Computed values

With DFT-r2SCAN, we obtain for hexagonal close-packed rhenium(11-20) surface (film 9.6 angstroms in thickness) an electron work function of 4.4 eV. When it is measured, the work function is 5.08 eV (single crystal, (11-20) face, clean surface, field emission).
With PBE+D3(BJ), we obtain for HfZrSe2Te2 (P2/m) an atomic volume of 26 Å³ per atom.
With DFT-r2SCAN, we obtain for the Br_Se defect in tetragonal RbCa2AsSe (I-4m2) (1 out of 5) a lattice parameter a of 5.033 angstrom, a length of lattice vector c of 16.19 angstrom, a mean distance between the dopant and its 2 nearest neighbours of 2.886 angstrom and a ΔV_atom/V_atom of 0.996 %.
Calculations on the V_Sb^× defect (next to 4 S and 2 Te) in a sheet of Sb4S3Te3 (periodic cell with 20 atoms) with DFT-PBE yield a separation of the outermost nuclei along the surface normal of 7.060 angstrom, an average outward relaxation of the first-neighbor shell around the defect of 0.045 angstrom and a greatest distance moved by any host atom of 0.689 angstrom.